| compound | symmetry | case | functional | remark | result |
|---|---|---|---|---|---|
| tetragonal dititanium nitride | No. 136 | interstitial Ge | optB86b-vdW on r2SCAN geometries | not checked against measurements; a lower, disordered structure isn't counted; it pushes an atom of N off its site | Ge defect formation energy (reference: elemental bulk Ge) 3.29 eV |
| cyclo[CH(CH2CH3)CH2CH2CH2CH2CH2]* + * → cyclo[C(CH2CH3)CH2CH2CH2CH2CH2]* + H* over Ru(0001) | - | - | harmonic transition-state theory on optB88-vdW//rev-vdW-DF2 | the same calculation in rev-vdW-DF2 missed its lab check on barriers | log10(kf/s⁻¹) at 200 °C 2.9; log10(kf/s⁻¹) at 300 °C 4.7; log10(kf/s⁻¹) at 400 °C 6.0; log10(k_rev/s⁻¹) at 300 °C, per site at unit coverages 6.4; log10 of the probability of reaction per surface impingement from the gas at 300 °C -2.8 |
| amorphous In-Ga-Zn-O (In:Ga:Zn = 1:2:1) | - | Ga atom (bonded to 4 O at 1.84 to 1.85 Å), melt-quench model no. 1, without defects | r2SCAN | such values missed their lab check; a learned potential made the glass | ⁷¹Ga NMR quadrupolar coupling parameter C_Q 10.8 MHz; asymmetry ηQ of the quadrupole coupling tensor 0.65 |
| In on Si's site with added H near the interface of HfO2/SiO2 on Si0.75Ge0.25(001) strained to Si | - | 3.0 Å into the Si0.75Ge0.25 from interface 1, the upper (001) face of Si0.75Ge0.25 against SiO2 | r2SCAN | one site in one model; not checked against measurements | reaction energy ΔE of passivation by atom exchange with H2 molecules, for a Fermi level in the middle of the Si0.75Ge0.25 band gap (ΔE < 0 if exothermic) 0.44 eV |
| Sc-substituted InGaZnO4 (R3m, 25% of the Zn sublattice, 3.1×10²¹ cm⁻³) | - | Ga and Zn on separate crystal planes, periodically arranged neutral dopants, cell fixed to the undoped r2SCAN one, spin-orbit interaction omitted | TASK on r2SCAN geometries | the same calculation in HSE06 missed its lab check | conduction-electron optical mass m_opt 0.654 m_0; ħω_p 2.54 eV |
| a shorted capacitor of polar (Pca21) HfO2 (001) between TaN(001) electrodes | - | 8 cation planes thick, rock-salt TaN strained to fit the film, abrupt single-domain model, polarization counted from cubic fluorite, at the interface that the polarization points away from | r2SCAN+rVV10 | not checked against measurements; the electrode is strained by up to 6.4%; an electrode reconstructed | distance between the film's outermost cation plane and the first electrode plane 3.04 Å; out-of-plane buckling of the electrode's atomic layer adjacent to the film 0.15 Å; electrode Bader charge (half nearest the interface) 2.57 e/nm²; avg. Bader charge, outermost film O -1.30 e; maximum height of the film's O atoms above its outermost cation plane 1.30 Å |
| gas-phase reaction Hdmap → CH3NCH2CH(CH3)OH + CH3 | - | Hdmap: 1-dimethylamino-2-propanol | ωB97M(2)//PBE0-D3(BJ) | not checked against measurements | reaction enthalpy at 298 K 332.2 kJ/mol |
| a 6-atom Ag cluster on bare Si(100), with buckled dimers (p(2×2)) | - | unreacted with the surface | PBEsol | the same calculation in r2SCAN+rVV10 missed its lab check | energy of the heaped or upright form less the flat-lying form 0.56 eV |
| lone Mo adatom on an Pb-doped Mo(110) surface (1/4 of top-layer sites substituted) | - | - | RPBE | the same calculation in r2SCAN+rVV10 missed its lab check on metal adatoms; the adatom is metastable, as it's lower once it enters or rearranges the surface; the added element's arrangement is assumed | adsorption energy relative to the free atom (negative = bound) -3.952 eV |
| amorphous In-Ga-Zn-O (In:Ga:Zn = 10:1:1) | - | In atom (neighbours O at 2.04, 2.05 and 2.09 Å; nearest metal Ga at 3.31 Å; 1.66 Å from the defect) with the most spin in its sphere at an O vacancy (charge +1; the missing O was bonded to 3 In; nearest metals In at 1.7 Å, In at 2.2 Å, In at 2.3 Å, In at 3.2 Å and In at 3.6 Å) | LAK on r2SCAN geometries | not checked against measurements; a learned potential made the glass; the isotropic part lacks core polarization; this form is never the stable one in HSE06 | A_iso(¹¹⁵In) 3546 MHz; smallest-magnitude principal value of the ¹¹⁵In hyperfine tensor 3439 MHz; ¹¹⁵In hyperfine coupling tensor principal component (intermediate in magnitude) 3441 MHz; A_max(¹¹⁵In) (hyperfine principal value of largest magnitude) 3759 MHz |
| an isolated pair of neutral Li and Ag atoms | - | lowest electronic state found | scalar-relativistic r2SCAN | - | HOMO level at 0.1 Å separation -4.14 eV; HOMO level at 0.125 Å separation -4.10 eV; HOMO level at 0.15 Å separation -4.08 eV; HOMO level at 0.2 Å separation -4.04 eV; HOMO level at 0.25 Å separation -3.81 eV; HOMO level at 0.3 Å separation -3.97 eV |
| gaseous SiMe(OMe)2 | - | name: dimethoxo(methyl)silicon | ωB97M-V//ωB97X-D3(BJ) | - | r.m.s. radius of the orbital that loses an electron on vertical ionisation 1.7 Å |